Computed values

| compound | space group | case | theory | WF [eV] |
|---|---|---|---|---|
| Hf5TaC6 (010) surface | C2/m | film thickness 9.7 Å | HSEsol | 3.23 |